First-principles data

## Mg2Pb2P3As (C2)
PBEsol results
calculated smallest direct gap: 0.252 eV

## 2H-GaS, +0.75% uniaxial strain along [11-20]
r2SCAN0 results
calculated smallest direct gap: 3.686 eV
observed: unstrained GaS (P63/mmc): smallest direct gap 2.8 eV (298 K, approximate one-photon absorption edge)

## Cs2InBiI6 (Fm-3m), +3% biaxial strain in the (111) plane, other dimensions held
GW (G0W0 from r2SCAN) results
calculated smallest direct gap: 1.688 eV

## hexagonal WO3 (P6/mmm), +3.38% shear strain between [1-100] and [0001]
LDA results
calculated smallest direct gap: 1.320 eV
observed: unstrained WO3 (P21/c): smallest direct gap 3.5 eV (direct optical gap, photoelectrochemical)

## PbTi3O7 (P21/m), -3% uniaxial strain along [100], other dimensions held
HSEsol results
calculated smallest direct gap: 3.547 eV

## Mg7Se5Te2 (R3m)
r²SCAN results
calculated smallest direct gap: 2.204 eV

## ScCl3, free-standing 2D crystal
r²SCAN results
calculated smallest direct gap: 4.389 eV

## ordered SrPb2O2Br0.5Cl1.5 (P1)
evGW0@r2SCAN results
calculated smallest direct gap: 3.746 eV